| crystal | symmetry | case | method | result | observed |
|---|---|---|---|---|---|
| AuRhS2 | #166 | - | r2SCAN-L | CBM effective mass 0.36 m_0 | - |
| MgTe | F-43m | +0.8% biaxial strain in the (001) plane | LDA (VWN) | calculated bandgap energy 2.13 eV | unstrained MgTe (zincblende, F-43m): band gap = 3.4 eV (direct, low temperature) |
| NbMo3 | #123 | - | DFT-LDA | electronic DOS in a window of about ±0.2 eV centered on the Fermi energy 0.501 states/eV per atom; average Fermi velocity 7.338 10⁵ m/s; polycrystalline shear modulus in the Voigt-Reuss-Hill approximation 115.2 GPa; isotropic Young's modulus in the Voigt–Reuss–Hill (VRH) scheme 301.9 GPa; elastic constant C11 411.4 GPa; elastic constant C12 227.9 GPa | - |
| monoclinic AlNbO4 | - | -1% biaxial strain in the (001) plane | SOGGA | mean atomic volume 11.5 Å3/atom | - |
| IrSnSe | P21/c | - | HSE12 | calculated bandgap energy 1.08 eV | - |
| Mg2PbSiPAs3 | #1 | - | TASK | calculated Eg (direct) 1.512 eV | - |
| Zn2SeS | #115 | - | PET-MAD-S 1.6 (machine-learned potential) | mixing energy relative to ZnS and ZnSe in the F-43m structure 10.92 meV per atom | - |
| YCo2SiAs | #107 | - | HISS | calculated bandgap energy 0.00 eV | - |